We ran PBEsol on HSE06 geometries on gold replacing zirconium (Au(Zr)) in m-zirconium(IV) oxide (charge 0, spin 1/2, about C1 symmetry, nucleus: Zr with 7 O at 2.08 to 2.18 Å, 2.08 Å from the atom with the most spin) (remark: this charge is never the stable one; the isotropic part lacks core polarization) and found that its Zr-91 spin-dipolar hyperfine constant A_dip (A∥ = A_iso + 2A_dip) is -0.42 MHz.